Computed values

At the DD-PBE0 on HSE06 geometries level, Be on Al's site next to Sc on Al's site in wurtzite AlN (space group P63mc) (charge +1, spin 1, about C1 symmetry, nucleus: Al with 4 N at 1.86 to 1.89 Å, 1.89 Å from the atom with the most spin) (remark: the isotropic part lacks core polarization) shows a ²⁷Al isotropic hyperfine coupling constant of -13.6 MHz and an axial part b of the aluminum-27 hyperfine interaction (A∥ = A_iso + 2b) of 0.45 MHz.

At the PBEsol on HSE06 geometries level, a Mo_Al center in α-alumina (space group R-3c, rhombohedral) (charge -1, spin 1, about C3 symmetry, nucleus: Al with 6 O at 1.88 to 2.00 Å, 2.53 Å from the atom with the most spin) (remark: the isotropic part lacks core polarization) shows a ²⁷Al isotropic hyperfine coupling constant of -13.0 MHz and an axial part b of the aluminum-27 hyperfine interaction (A∥ = A_iso + 2b) of 0.32 MHz.